Calculations on Ba3NiO4 (R-3c) with r2SCAN with the gap of HSE06, with independent particles yield a 365 nm k value of the film of 0.00 and a film n at 365 nm of 2.08. With Boltzmann equation in r2SCAN, we obtain for B3Ba5CNO9 (C2221) an average relative linewidth ⟨Γ/ω⟩ at 300 K from the r2SCAN phonon Boltzmann equation of 53.73 %. With r2SCAN meta-GGA, we obtain for B4Mg2Ni5 (C2/m) a heat of formation of -0.2 eV atom⁻¹. With r2SCAN meta-GGA, we obtain for the (012) surface plane of CoPTa (Pnma) a vacuum work function of 4.3 eV. Calculations on Ta7Mo (Cmmm) with r2SCAN+rVV10 yield a hyperbolic bandwidth of 0.00 eV, a C* (CIE L*C*h) of 4, a lightness L* of 73, a CIELAB red–green component of 3, a b* value of -1 and a smallest principal plasma frequency ħω_p of 6.64 eV. With HSE06, with r2SCAN's spin-orbit correction, we obtain for B2BaO6Pt (R-3) a computed photodiode E_g of 3.87 eV. With r2SCAN meta-GGA, we obtain for BiOSc2 (P4/nmm) a cell volume per atom of 20 A^3/atom. With r2SCAN+U, with HSE06's ε∞, we obtain for nickel pyrovanadate (P21/c) an ε_s of 8.